DFT results

According to PBE, monoclinic TaNb5N6 (tantalum niobium nitride) [Cm] (+3% biaxial strain in (001), no Poisson relaxation) has a mean density of states in a window of roughly ±0.4 eV centred on E_F of 0.218 states/eV per atom, a strain energy per atom of 41.21 meV atom⁻¹ and a mean biaxial stress (tension positive) of 19.62 GPa.